Formula & Symmetry & System & Theory & Remark & Result \\
\hline
gaseous Co(SiH3)(CO) & - & name: carbonyl(silyl)cobalt & binary-encounter-Bethe (BEB) theory on Hartree-Fock orbitals with an ωB97M-V threshold & not checked against measurements; its ionization threshold is unsure; Hartree-Fock's electronic state may differ from DFT's & total electron impact ionisation cross-section at 10 eV 0.387 Å²; total electron impact ionisation cross-section at 12 eV 1.03 Å²; total electron impact ionisation cross-section at 15 eV 2.50 Å²; total electron impact ionisation cross-section at 20 eV 4.62 Å²; total electron impact ionisation cross-section at 30 eV 7.77 Å²; total electron impact ionisation cross-section at 50 eV 10.1 Å² \\
Au & Fm-3m & interstitial H at the intrinsic stacking fault on (111), relative to its lowest site in the bulk & r2SCAN (VASP) & not checked against measurements & site energy at 1.2 Å from the fault center with 3 Au neighbors -0.033 eV; site energy at 3.0 Å from the fault center with 4 Au neighbors -0.034 eV; site energy at 4.2 Å from the fault center with 4 Au neighbors -0.016 eV; site energy at 12.5 Å from the fault center with 4 Au neighbors 0.001 eV \\
TaCl$_5$ on unpassivated amorphous InGaZnO$_4$ & - & coverage 0.86 per nm², intact & HSE06-D3//r2SCAN+rVV10 & not checked against measurements; partly dissociated, with a bond stretched by over 18%; one small patch, and a learned potential made the glass; a bond of the surface opens & adsorption energy E$_{ads}$ (negative = exothermic) -3.83 eV \\
a-SiO$_2$ (4.1 OH/nm²) & - & band of the antisymmetric C-H stretch of CH3 bonded to O (4 modes per cell) at the reacting site after the step O-H* + Si(nPr)(OMe)3 → O-Si(nPr)(OMe)2* + MeOH, 1.5 nm² cell & rev-vdW-DF2 & such values missed their lab check in r2SCAN+rVV10; one small patch, and a learned potential made the glass; the product may have lower forms & harmonic band position averaged over modes with intensities as weights 3008 cm⁻¹ \\